Simulation summary

## Ga2CS [P3m1], biaxially strained by +3.6% in the (10-10) plane
rSCAN results
calculated band-gap energy: 1.35 eV

## Ag3AsO3 [R3c]
PBE0@PBE results
calculated band-gap energy: 3.72 eV

## AuAgGa6 [R-3m]
DFT (PBE) results
calculated band-gap energy: 0.00 eV

## LiNbO3 (LN) [C2/m], -0.8% [010] uniaxial strain
rev-vdW-DF2 results
calculated band-gap energy: 3.57 eV
expt.: unstrained LiNbO3 (trigonal, R3c): band gap 4.2 eV (single crystal)

## Cd2ZnS2Se [I-4m2], biaxially strained by +1% in the (001) plane
DFT-LDA results
calculated band-gap energy: 0.82 eV

## Mo2PSe2 [R-3m]
vdW-DF-cx results
calculated band-gap energy: 0.00 eV

## BiSbO4 (bismuth antimonate) [Cmmm], +2.4% [010] uniaxial strain
PBE+D3(BJ) results
calculated band-gap energy: 0.90 eV

## α-AuO2F6, under 2 GPa pressure
r2SCAN+rVV10 results
calculated band-gap energy: 0.00 eV

## MgH4ZnO4 [P2/m], biaxially strained by +2.4% in the (100) plane
HSE06@PBE results
calculated band-gap energy: 4.86 eV

## CdHg4STe4 [Imm2]
PBE+D3(BJ) results
calculated band-gap energy: 0.00 eV

## K2NaCl3 [P-3m1]
r2SCAN+D3(BJ) results
calculated band-gap energy: 5.90 eV

## Li16Nb2N8O [R-3]
DFT (PBE) results
calculated band-gap energy: 3.46 eV